First-principles data

When LaAuO2 [P2/c] is calculated with r2SCAN, with a core hole, the average O 1s core-electron binding energy (CEBE) in the core-hole approach is 529.57 eV and the maximum O 1s BE difference between sites is 1.00 eV.